r2SCAN+rVV10 run on a free-standing (10-10) film of 6 cation layers cut from wurtzite (P63mc) ZnO, 2×1 cell, with 1 NH3 taken up on each face per 34 Å² cell (remark: not checked against measurements) finished: diagonal component of the surface stress tensor along the 6.46 Å cell edge (tension positive) = -0.58 N/m, surface stress perpendicular to the 6.46 Å cell edge (tensile positive) = -0.37 N/m, absolute value of the shear surface stress τ_xy with x parallel to the 6.46 Å lattice vector = 0.00 N/m